Computed values

Formula  Symmetry  Case  Theory  Average electron effective mass [mₑ]
rhombohedral KBiTe2  R-3m  under biaxial strain of +0.8% in the (0001) plane  DFT-PBE  0.15